Computed values

Formula	Symmetry	System	Functional	Remark	Result
CuAgIn₂S₄	#115	neutral vacancy on the In sublattice, 32-atom cell, from the pure elements	PBEsol	-	formation enthalpy 3.34 eV
PdNi	Pmmn	(100) surface, 6.7 Å film	EAM (force field)	-	E_surf 1.81 J/m²
ordered PtGe₀.₅Si₀.₅	#4	(001) facet, 16.3 Å film	PBEsol	-	average nearest-neighbour interatomic distance 2.422 Å; slab thickness between the outermost nuclei 14.18 Å; minimum nearest-neighbour distance 2.395 Å
CsRb₃Cl₂Br₂	#139	-	PBE+D3	-	me* 0.41 mₑ
GaAl₂N₃	#8	neutral Al on the Ga site (site 1 of 2), 36-atom cell, from the pure elements	LDA	doubtful: it includes the strain energy of another functional's geometry	formation enthalpy -1.87 eV
RuPt₄	#71	-	PBE	doubtful: it includes the strain energy of another functional's geometry	formation energy per atom 0.02 eV per atom
PbSnSSe	#160	neutral Sn on the Se site, 28-atom cell	LDA	-	total magnetic moment per cell 0.000 Bohr magnetons; max. atomic spin moment ms 0.000 Bohr magnetons
AlSb	-	slab cut parallel to the (110) plane, about 9 Å thick, with P for the outermost Sb	RPBE	-	IP 4.92 eV